the gas-phase reaction Sc2(N(CH3)2)6 → 2 Sc(N(CH3)2)3 / RPBE//PBE0-D3(BJ) (remark: not checked against measurements) / dissociation enthalpy ΔH_diss at 298 K: 130.6 kJ/mol
an isolated pair of neutral Se and Pd atoms, lowest electronic state found, relative to the separate atoms / scalar-relativistic LDA (remark: not checked against measurements) / V(r = 1.4 Å): 21.69 eV / V(r = 1.5 Å): 11.67 eV / V(r = 1.6 Å): 5.318 eV / V(r = 1.8 Å): -1.135 eV / V(r = 2 Å): -3.361 eV